DFT results

[DFT (PBEsol)] ordered AgAlTe0.5Se1.5 (C2): alloy formation enthalpy from the I-42d parent compounds AgAlTe2 and AgAlSe2 = 8.981 meV/atom, hole effective mass (harmonic mean over directions) = 0.282 m_0